| crystal | space group | functional | result |
|---|---|---|---|
| Cs₂MoICl₅ | C2/m | r²SCAN+U+rVV10 | ρ 4.01 g/cm3; formation energy with respect to competing phases 72 meV atom⁻¹ |
| BaZn4 | I4/mmm | DFT-r2SCAN | ΔEf -0.19 eV per atom |